Calculated properties

r2SCAN+rVV10 predicts that monoclinic C₁₇H₁₉ClN₂S (Pc, no. 7) has an occupation n_2p per C atom of 2.8, a band center ε_2p − E_VBM of occupied C states of -4.27 eV, an occupation n_1s per H atom of 0.7, a band center ε_1s − E_VBM of occupied H states of -5.25 eV, an occupation n_2p per N atom of 3.9 and a band center ε_2p − E_VBM of occupied N states of -5.50 eV.